## Si5GeN8 (space group Cc), ε_[100] = -1.6%, uniaxial
revPBE+D3(BJ) results
remark: doubtful
harmonic average of the effective mass of holes over crystal directions: 1.447 mₑ

## WMo3Se8 (space group Pmm2)
DFT-LDA results
harmonic average of the effective mass of holes over crystal directions: 0.967 mₑ

## ScAlO3 (space group C2/c), at a pressure of 4 GPa
TPSS results
harmonic average of the effective mass of holes over crystal directions: 0.912 mₑ

## YTlBr4 (space group Cmmm)
DFT (PBEsol) results
harmonic average of the effective mass of holes over crystal directions: 0.582 mₑ

## HfZr3O8 (space group Amm2), -0.5% isotropic strain within the (010) plane
rSCAN results
remark: doubtful
harmonic average of the effective mass of holes over crystal directions: 1.550 mₑ

## NaInCl4 (space group R-3m)
DFT (PBEsol) results
remark: doubtful
harmonic average of the effective mass of holes over crystal directions: 1.706 mₑ

## ScPO4 (space group I-4), under biaxial strain of +2.4% in the (001) plane, other dimensions fixed
r2SCAN meta-GGA results
remark: doubtful
harmonic average of the effective mass of holes over crystal directions: 2.101 mₑ

## Sr2BN2I (space group R-3m)
DFT (PBE) results
remark: doubtful
harmonic average of the effective mass of holes over crystal directions: 3.284 mₑ

## CaPbO3 (space group I4/mcm)
r2SCAN meta-GGA results
remark: doubtful
harmonic average of the effective mass of holes over crystal directions: 0.953 mₑ

## Mg2ZrSnO6 (space group Fm-3m)
rSCAN results
remark: doubtful
harmonic average of the effective mass of holes over crystal directions: 1.489 mₑ

## InAlO3 (space group R32)
optB86b-vdW results
remark: doubtful
harmonic average of the effective mass of holes over crystal directions: 1.850 mₑ

## GaAl3N4 (space group P-43m), under biaxial strain of +1.6% in the (001) plane, other dimensions fixed
DFT (PBEsol) results
harmonic average of the effective mass of holes over crystal directions: 0.601 mₑ
E_strain: 7.080 meV per atom
average in-plane stress (tensile positive): 6.590 GPa

## WMoSeTe3 (space group P3m1), under biaxial strain of +1% in the (0001) plane, other dimensions fixed
DFT-LDA results
harmonic average of the effective mass of holes over crystal directions: 1.269 mₑ

## AlGaHfMoO8 (space group Cm), under biaxial strain of +2.4% in the (010) plane, other dimensions fixed
DFT (PBEsol) results
remark: doubtful
harmonic average of the effective mass of holes over crystal directions: 8.243 mₑ

## NaOH (space group Pbcm), +1.5% isotropic strain within the (010) plane
DFT (PBEsol) results
remark: doubtful
harmonic average of the effective mass of holes over crystal directions: 1.346 mₑ

## scheelite-type NaReO4
r2SCAN meta-GGA results
harmonic average of the effective mass of holes over crystal directions: 2.966 mₑ
polycrystalline shear modulus in the Voigt-Reuss-Hill approximation: 16.03 GPa
VRH Young's modulus: 41.28 GPa
elastic tensor component C11: 56.64 GPa
elastic tensor component C12: 13.50 GPa

## BaPbN2C2S2Cl2 (space group Pm), ε_[010] = -2.4%, uniaxial
DFT (PBEsol) results
remark: doubtful
harmonic average of the effective mass of holes over crystal directions: 0.974 mₑ

## Mo2Se3Te (space group P-3m1)
PBE+D3(BJ) results
remark: doubtful: the gap is so narrow that the bands may be inverted
harmonic average of the effective mass of holes over crystal directions: 1.548 mₑ

## LiYTe2 (space group R-3m)
DFT (PBEsol) results
harmonic average of the effective mass of holes over crystal directions: 0.357 mₑ

## BSb (space group F-43m)
r2SCAN meta-GGA results
harmonic average of the effective mass of holes over crystal directions: 0.192 mₑ

## WMoSe2Te2 (space group P3m1)
DFT (PBEsol) results
harmonic average of the effective mass of holes over crystal directions: 1.040 mₑ

## PbMgSSe (space group P3m1)
DFT (PBEsol) results
harmonic average of the effective mass of holes over crystal directions: 3.237 mₑ

## Zr3Si3N8 (space group C2)
r2SCAN meta-GGA results
remark: doubtful
harmonic average of the effective mass of holes over crystal directions: 1.548 mₑ

## MgCo2O4 (space group Pmmn)
r2SCAN+rVV10 results
remark: doubtful
harmonic average of the effective mass of holes over crystal directions: 3.300 mₑ